Calculated properties

Within r2SCAN, a Ge_i^{×} center in orthorhombic palladium monogermanide (germanium-rich, 32 atoms/cell) (remark: doubtful: it includes the strain energy of another functional's geometry) is found to have an E_f of 3.50 eV.
Within LAK, a Sn_Si^{×} center in SnSi3Ge4 (P-43m) (32-atom simulation cell, with respect to the elemental phases) is found to have an E_f of 0.09 eV.
Within PET-OMat-S (machine-learned potential), a Br_Cl^{×} center (site 1 of 3) in Tl5RbCl5Br (Pmmm) (24-atom simulation cell, with respect to the elemental phases) is found to have an E_f of 0.36 eV.
Within PET-MAD-S 1.6 (machine-learned potential), a V_Sn^{×} center (next to 1 Ge and 3 Si) in Sn2GeSi (P3m1) (-0.75% biaxial (0001) strain, 36-atom supercell, elemental reference states) is found to have an E_f of 2.23 eV.
Within r2SCAN+D3(BJ)-ATM, a La_i^{×} center in La2LuYO6 (Pm) (30-atom simulation cell, with respect to the elemental phases) (remark: doubtful: it includes the strain energy of another functional's geometry) is found to have an E_f of 6.85 eV.
A B_i^{×} center in MoAs2 (molybdenum diarsenide) (I4/mmm) (arsenic-rich, 27 atoms/cell) was studied in PET-OMat-S (machine-learned potential) (remark: doubtful: it includes the strain energy of another functional's geometry), where its E_f equals 3.71 eV.
An O_i^{×} center in β-tin elemental silicon (I4_1/amd) (32-atom simulation cell, with respect to the elemental phases) was studied in LDA (remark: doubtful: it includes the strain energy of another functional's geometry), where its E_f equals -2.52 eV.
Within PBE, a Co_Si^{×} center in orthorhombic dicobalt silicide (silicon-rich, 24 atoms/cell) is found to have an E_f of 2.61 eV.
Within PET-OMat-S+D3(BJ) (machine-learned potential), a neutral Mg vacancy in MgCdZn2O4 (Pm) (32-atom cell, from the pure elements) is found to have an E_f of 8.10 eV.
Within r2SCAN, a neutral Ti-on-Nb antisite in TiNbCN (P-1) (32-atom cell, from the pure elements) is found to have an E_f of -1.15 eV.
A V_Hf^{×} center in Ba2HfZrO6 (P4/mmm) (40-atom simulation cell, with respect to the elemental phases) was studied in MACE-MPA-0 (machine-learned potential), where its E_f equals 16.24 eV.
Within PBE, a V_N^{×} center (site 1 of 2) in beta-tantalum heminitride (tantalum-rich, 27 atoms/cell) is found to have an E_f of 0.32 eV.
A Sc_Ca^{×} center in CaScPt4 (F-43m) (24-atom simulation cell, with respect to the elemental phases) was studied in PET-MAD-S 1.6 (machine-learned potential), where its E_f equals -0.62 eV.
A V_Sb^{×} center (site 2 of 6) in GaAlSb2 (P3m1) (36-atom simulation cell, with respect to the elemental phases) was studied in PBEsol, where its E_f equals 2.59 eV.
A neutral Si-on-Ru antisite in LaRu2Si2 (I4/mmm) (25-atom cell, from the pure elements) was studied in PBE (remark: doubtful: it includes the strain energy of another functional's geometry), where its E_f equals 1.80 eV.
A neutral Te interstitial in WMoTe4 (P-6m2) (under -1.5% of biaxial strain in the (0001) plane, 24-atom cell, from the pure elements) was studied in PBE (remark: doubtful: it includes the strain energy of another functional's geometry), where its E_f equals 4.22 eV.